Calculated properties

| compound | space group | functional | imaginary part of the interband dielectric function at 0.5 eV | imaginary part of the interband dielectric function at 0.75 eV | imaginary part of the interband dielectric function at 1 eV | imaginary part of the interband dielectric function at 1.25 eV | imaginary part of the interband dielectric function at 1.5 eV | imaginary part of the interband dielectric function at 2 eV |
|---|---|---|---|---|---|---|---|---|
| HfTiSn | P-62m, no. 189 | r²SCAN | 47 | 29 | 31 | 40 | 28 | 13 |